Simulation summary

Calculations on the neutral Si_{Ru} defect (12-fold site) in zirconium ruthenium silicide Zr4Ru7Si6 (#229) (34-atom host supercell, chemical potentials taken from the elemental phases) with N12 (remark: doubtful: it includes the strain energy of another functional's geometry) yield a defect formation enthalpy ΔH_f of -1.09 eV.

With r²SCAN, we obtain for P substituting for Se (next to 6 Sn) in Ag4Sn2Se5 (P-1) (1 in 15) a density of states N(E) averaged over approximately E_F ± 0.4 eV of 0.463 states/eV per atom.